AM05 gives CsCl-type VRu a density of states N(E) averaged over approximately E$_{F}$ ± 0.2 eV of 1.601 states/eV per atom and a mean carrier speed at the Fermi energy of 3.104 10⁵ m/s.
r2SCAN predicts that Nb$_{2}$C (space group #164) has a density of states N(E) averaged over approximately E$_{F}$ ± 0.2 eV of 0.326 states/eV per atom.
MACE-MPA-0 (machine-learned potential) gives Ga$_{2}$Al$_{2}$B$_{3}$As$_{7}$ (space group #160) a cell volume per atom of 19.3 A^3/atom.
LDA predicts that Pt$_{3}$TeSe$_{5}$ (space group #146) has a density of states N(E) averaged over approximately E$_{F}$ ± 0.2 eV of 0.282 states/eV per atom.
PET-OMat-S (machine-learned potential) gives LaMnSiN (space group #129) (-3.6% axial strain in the [001] direction) an E(ε) − E(0) of 12.76 meV atom⁻¹ and a σ$_{uniaxial}$ (tensile > 0) of -7.207 GPa.
r2SCAN gives NaZn4As3 (space group R-3m) (-1.6% uniaxial strain along [11-20]) a calculated E$_{g}$ of 0.24 eV.
PBEsol predicts that ordered Mg$_{0.25}$Cd$_{0.75}$Se$_{0.75}$Te$_{0.25}$ (space group #156) (remark: doubtful: the gap is so narrow that the bands may be inverted) has an average electron effective mass of 0.07 m₀.
r2SCAN predicts that Sc$_{3}$Ga (space group #221) has an elastic stiffness coefficient c$_{44}$ of 43.95 GPa, a Voigt-Reuss-Hill Poisson ratio ν$_{VRH}$ of 0.267, a polycrystalline longitudinal sound velocity of 5.319 km s⁻¹, a polycrystalline shear wave velocity of 3.001 km s⁻¹ and a Debye temperature from elastic constants of 360.0 K.
PBEsol gives ordered In$_{2.5}$Al$_{0.5}$N$_{2}$P (space group #156) (-1% axial strain in the [11$\bar{2}$0] direction) a cell volume per atom of 17.4 A^3/atom.
PBEsol gives Ti$_{2}$TaAl$_{3}$ (space group #65) a cell volume per atom of 15.9 A^3/atom.
HSE06 gives Ba$_{2}$HgS$_{3}$ (space group #62) a cell volume per atom of 28.6 A^3/atom.
mBEEF predicts that TaMo$_{3}$Se$_{6}$Te$_{2}$ (space group #156) (remark: doubtful: it includes the strain energy of another functional's geometry) has an enthalpy of formation of -0.51 eV atom⁻¹.
PBEsol predicts that M'-LuTaO$_{4}$ has an average electron effective mass of 1.85 m₀.
RPA@PBEsol predicts that Mn4Fe3Ni (space group I4/mmm) (remark: doubtful: it includes the strain energy of another functional's geometry) has an enthalpy of formation of 0.13 eV atom⁻¹.
rSCAN gives covellite CuS (space group #194) (remark: doubtful: it includes the strain energy of another functional's geometry) an enthalpy of formation of -0.30 eV atom⁻¹. Experiment gives it a formation enthalpy of -53 kJ/mol (hexagonal).
PBEsol predicts that Fr$_{2}$NiF$_{6}$ (space group #225) (biaxially strained by -0.75% in the (001) plane) has a cell volume per atom of 20.1 A^3/atom.
PET-OMat-S (machine-learned potential) gives Ca5Ga4Ge (space group P4/mmm) (remark: doubtful: it relaxed to a cell whose proportions differ from the given one's by over 8%) a Voigt–Reuss–Hill shear modulus of 25.23 GPa, a Hill-averaged Young's modulus of 61.87 GPa, an elastic stiffness coefficient c$_{11}$ of 55.08 GPa, an elastic stiffness coefficient c$_{12}$ of 23.54 GPa, an elastic stiffness coefficient c$_{13}$ of 30.94 GPa and an elastic stiffness coefficient c$_{33}$ of 59.81 GPa.
r2SCAN-L gives Ta$_{4}$Nb$_{3}$ (space group #191) a density of states N(E) averaged over approximately E$_{F}$ ± 0.2 eV of 0.993 states/eV per atom.
MACE-MPA-0 (machine-learned potential) gives MnNiGe (space group #194) a cell volume per atom of 13.0 A^3/atom.
HSE06 gives MnCo$_{2}$B$_{4}$ (space group #71) (remark: doubtful) an enthalpy of formation of -0.08 eV atom⁻¹.
HSE06 gives Pb2Cd2SnS5 (space group I4mm) a cell volume per atom of 24.2 A^3/atom.
r2SCAN predicts that Sr3Hf2S7 (space group I4/mmm) has a harmonic average of the effective mass of holes over crystal directions of 0.735 m₀.
PET-OMat-S (machine-learned potential) gives TiPtGe$_{2}$ (space group #26) (+3% axial strain in the [010] direction) (remark: doubtful: it relaxed to a cell whose proportions differ from the given one's by over 8%) a cell volume per atom of 17.1 A^3/atom.
r2SCAN gives LaNi$_{4}$Al$_{3}$ (space group #166) an enthalpy of formation of -0.57 eV atom⁻¹.